DFT results

crystal  space group  functional  result
CaGeS2  Pmc21  r2SCAN meta-GGA  number of electrons in occupied 4s states per Ge atom 1.7; barycentre of the filled part of the Ge 4s band referenced to the valence band edge E$_v$ -7.23 eV; number of electrons in occupied 4p states per Ge atom 2.2; number of electrons in occupied 3p states per S atom 4.9; barycentre of the filled part of the S 3p band referenced to the valence band edge E$_v$ -3.05 eV
RhSr$_4$Cl$_3$  P2/c  r2SCAN+rVV10  number of electrons in occupied 4d states per Rh atom 9.1; occupied Rh 4d band center relative to the Fermi level -1.95 eV; number of electrons in occupied 3p states per Cl atom 5.8; occupied Cl 3p band center relative to the Fermi level -6.62 eV